First-principles data

When O5 Sc2 Sr2 (space group P4/mmm) (under uniaxial strain of -1% in the [100] direction) is calculated with DD-RSH-CAM, the theoretical band gap is 4.82 eV.
We ran PET-OMAD-S (machine-learned potential) on Pd5 Ti3 (space group P4/mmm) and found that its elastic constant C11 is 177.8 GPa, its elastic constant C12 is 192.6 GPa, its elastic constant C13 is 129.4 GPa, its elastic constant C33 is 257.1 GPa and its elastic constant C44 is 62.54 GPa.